Simulation summary

[transition-state theory on ωB97M-V//r2SCAN+rVV10] amorphous SiO2 with 4.1 OH per nm², reaction O-H* + Hf(MeCp)2Me(OMe) → O-Hf(MeCp)2(OMe)* + CH4 (Hf(MeCp)2Me(OMe) = methoxo(methyl)bis(methylcyclopentadienyl)hafnium) at a full inhibitor layer of butylphosphonic acid (bound by BuPO3H2 + OH* → PC4H10O3* + H2O; 3.4 per nm²), less one molecule per cell,, 1.45 nm² cell, gas at 10 Pa (remark: not checked against measurements; a spectator ligand has slipped on or left its metal; one patch of a glass that a learned potential made; the slab has a lower form; with estimated vibrations): base-10 logarithm of the per-site net rate in s⁻¹ at 150 °C, assuming no competing reactions = -10.7, base-10 logarithm of the per-site net rate in s⁻¹ at 250 °C, assuming no competing reactions = -9.3, base-10 logarithm of the per-site net rate in s⁻¹ at 350 °C, assuming no competing reactions = -8.4